HSE06 hybrid DFT gives Ru on Si's site in 3C-SiC (F-43m) (3C polytype, charge +1, spin 1/2, about D2d symmetry, nucleus: C with 4 Si at 1.88 to 1.89 Å, 3.63 Å from the atom with the most spin, mean of 4 alike) a ¹³C hyperfine A-tensor eigenvalue closest to zero of 1.40 MHz, an A(¹³C) principal value (second largest in magnitude) of 1.40 MHz, a largest-magnitude principal value of the ¹³C hyperfine tensor of 3.84 MHz and a core-polarization correction to the ¹³C Fermi-contact hyperfine coupling of -0.47 MHz.

HSE06 hybrid DFT predicts that As on C's site next to interstitial C in C (Fd-3m) (charge +2, spin 1/2, about Cs symmetry, nucleus: C with 3 C at 1.40 to 1.49 Å and 1 As at 1.82 Å, 2.15 Å from the atom with the most spin) has a ¹³C hyperfine A-tensor eigenvalue closest to zero of 65.6 MHz, an A(¹³C) principal value (second largest in magnitude) of 68.5 MHz, a largest-magnitude principal value of the ¹³C hyperfine tensor of 100 MHz and a core-polarization correction to the ¹³C Fermi-contact hyperfine coupling of -11.2 MHz.